DFT results

## Si₈Ta₆TiZr₃ in P1
r²SCAN+SOC results
remark: doubtful: it includes the strain energy of another functional's geometry
energy of formation: -0.82 eV/atom

## Cd₃Mg₂S₄Se in R3m
GGA-PBEsol results
energy of formation: -0.92 eV/atom

## Mg₄Pd₃Pt₅Zr₄ in Cm
BEEF-vdW results
energy of formation: -0.81 eV/atom

## Hf₄Se₁₀Ta in P3̄m1
r²SCAN+D3(BJ) results
energy of formation: -1.41 eV/atom

## GeIrP in Pmn2₁
PET-OMat-S (machine-learned potential) results
energy of formation: -0.50 eV/atom

## O₈SiTi₃ in P3m1
GGA-PBEsol results
energy of formation: -2.99 eV/atom

## Mo₃S₂Se₄TaTe₂ in Cm
rVV10 results
energy of formation: -0.59 eV/atom

## RhS₈Sb₃ in R3̄m, 2D sheet, 1 monolayer
PET-OMAD-S (machine-learned potential) results
remark: doubtful: it includes the strain energy of another functional's geometry
energy of formation: -0.27 eV/atom

## Ba2CdBi2 in Cmc21
r²SCAN results
energy of formation: -0.96 eV/atom

## La2Pd6Al in R-3m
GGA-PBEsol results
energy of formation: -0.84 eV/atom

## BaSnGe in P2/c
HSE results
remark: doubtful: it includes the strain energy of another functional's geometry
energy of formation: -0.57 eV/atom

## Ti₂W in I4/mmm
HSE results
remark: doubtful: it includes the strain energy of another functional's geometry
energy of formation: 0.11 eV/atom